Calculated properties

Compound & Symmetry & Method & Result \\
\hline
TiWB2 & I41md & r2SCAN meta-GGA & average volume per atom 10.2 Å^3/atom \\
tetragonal CsAuHg & P4/nmm & r2SCAN meta-GGA & calculated minimum direct band gap 0.55 eV \\